crystal; space group; system; method; remark; result
palladium bismuth phosphide Pd₃Bi₂P; Cmc2₁; (100) face; RPBE; -; "adsorption energy of H by RPBE 0.33 eV; adsorption energy of O by RPBE 1.63 eV; adsorption energy of H less that of O by RPBE -1.30 eV"
intermetallic MgIrGa; Pnma; (100) face; RPBE; -; "adsorption energy of H by RPBE -0.49 eV; adsorption energy of OH by RPBE -0.92 eV; adsorption energy of H less that of OH by RPBE 0.43 eV"
intermetallic NiIn₂; Cmcm; (010) face; RPBE; -; "adsorption energy of H by RPBE -0.04 eV; adsorption energy of CO by RPBE -1.32 eV; adsorption energy of H less that of CO by RPBE 1.28 eV"
Ac₂SbTe; R3̄m; (101̄4) face; RPBE; -; "adsorption energy of H by RPBE 0.33 eV; adsorption energy of CO by RPBE -0.43 eV; adsorption energy of H less that of CO by RPBE 0.77 eV"
Ac2SnTe; R-3m; (10-14) surface; RPBE; -; "adsorption energy of H by RPBE 0.08 eV; adsorption energy of CO by RPBE -0.50 eV; adsorption energy of H less that of CO by RPBE 0.57 eV"
MgNiSn; Pnma; (101) surface; RPBE; -; "adsorption energy of H by RPBE -0.36 eV; adsorption energy of CH3 by RPBE 0.75 eV; adsorption energy of H less that of CH3 by RPBE -1.11 eV"
ordered MgCuGa₀.₅Al₀.₅; Cmcm; (001) face; RPBE; -; "adsorption energy of H by RPBE 0.02 eV; adsorption energy of CH3 by RPBE 0.70 eV; adsorption energy of H less that of CH3 by RPBE -0.69 eV"
yttrium ruthenium boride Y₂Ru₅B₄; Fmmm; (010) face; RPBE; -; "adsorption energy of H by RPBE -0.96 eV; adsorption energy of O by RPBE -2.20 eV; adsorption energy of H less that of O by RPBE 1.24 eV"
ordered Hf₀.₅Zr₀.₅Ge; Pmn2₁; (120) face; RPBE; -; "adsorption energy of H by RPBE -0.10 eV; adsorption energy of N by RPBE -0.59 eV; adsorption energy of H less that of N by RPBE 0.50 eV"
intermetallic PtPb₂; I4/mcm; (100) face; RPBE; -; adsorption energy of H by RPBE 0.09 eV
platinum bismuth antimonide PtBiSb; Pca2₁; (001) face; RPBE; -; "adsorption energy of H by RPBE 0.08 eV; adsorption energy of CO by RPBE -0.56 eV; adsorption energy of H less that of CO by RPBE 0.64 eV"
Mg2PtZn; Fm-3m; (100) surface; RPBE; -; "adsorption energy of H by RPBE -0.33 eV; adsorption energy of CO by RPBE -0.23 eV; adsorption energy of H less that of CO by RPBE -0.10 eV"
strontium platinum phosphide SrPtP; P2₁3; (110) face; RPBE; -; "adsorption energy of H by RPBE -0.31 eV; adsorption energy of N by RPBE 0.66 eV; adsorption energy of H less that of N by RPBE -0.97 eV"
intermetallic MgZrCu₂Sn₂; P4̄m2; (001) face; RPBE; -; adsorption energy of H by RPBE -0.76 eV
iron cobalt phosphide FeCoP₂; Pmn2₁; (101) face; RPBE; -; adsorption energy of H by RPBE -0.12 eV
GeNiSb; P2₁/c; (100) face; RPBE; -; "adsorption energy of H by RPBE 0.09 eV; adsorption energy of CO by RPBE -0.80 eV; adsorption energy of H less that of CO by RPBE 0.90 eV"
SmCo2Si2; I4/mmm; (001) surface; RPBE; -; "adsorption energy of H by RPBE -0.15 eV; adsorption energy of N by RPBE -1.08 eV; adsorption energy of H less that of N by RPBE 0.93 eV"
Tb3Cu4Si4; Immm; (121) surface; RPBE; -; "adsorption energy of H by RPBE -0.34 eV; adsorption energy of CH3 by RPBE 0.45 eV; adsorption energy of H less that of CH3 by RPBE -0.79 eV"
Ni2ZnGe; Fm-3m; (110) surface; RPBE; -; "adsorption energy of H by RPBE -0.22 eV; adsorption energy of CH3 by RPBE 1.28 eV; adsorption energy of H less that of CH3 by RPBE -1.50 eV"
rhodium palladium germanide RhPdGe₂; P2₁/c; (100) face; RPBE; -; "adsorption energy of H by RPBE -0.03 eV; adsorption energy of CO by RPBE -0.28 eV; adsorption energy of H less that of CO by RPBE 0.24 eV"
YCdSn; Pnma; (001) surface; RPBE; relaxed again to a volume 9% larger than its try's; "adsorption energy of H by RPBE -0.44 eV; adsorption energy of CH3 by RPBE 0.80 eV; adsorption energy of H less that of CH3 by RPBE -1.24 eV"